Computed values

When an isolated slab with 8 metal-atom layers built from bulk ferroelectric Pca21 HfO2 in the (101) orientation (P along c, 1 Cl⁻ added to the P+ surface and 1 H⁺ to the P− surface per 36 Å²) is calculated with r²SCAN+rVV10 (remark: not checked against measurements; the bare film is only metastable; sensitive to the arrangement of H), the change in ionization potential relative to the bare film (from the bulk VBM, averaged over both surfaces) is 0.03 eV.
When an isolated slab with 8 metal-atom layers built from bulk ferroelectric Pca21 ZrO2 in the (101) orientation (polar c axis, 1×2 supercell, 1 OH⁻ adsorbed on the positive surface and as many H⁺ on the negative surface per 74 Å² cell) is calculated with r²SCAN+rVV10 (remark: not checked against measurements; the bare film is only metastable; sensitive to the arrangement of H), the change in ionization potential relative to the bare film (from the bulk VBM, averaged over both surfaces) is -0.28 eV.
We ran HSE06 on r²SCAN+rVV10 geometries on a T-phase (P42/nmc) Hf0.5Zr0.5O2 (001) film with 6 layers of metal ions and vacuum on both sides (orientation given in the axes of a 3.6 × 3.6 × 5.2 Å cell, Hf planes alternating with Zr planes, 2 NH3 per surface, in-plane cell area 26 Å²) (remark: not checked against measurements; the bare film is only metastable; it may have no barrier to the lower form; sensitive to the arrangement of H; only metastable) and found that its change in ionization potential relative to the bare film (from the bulk VBM, averaged over both surfaces) is -3.62 eV.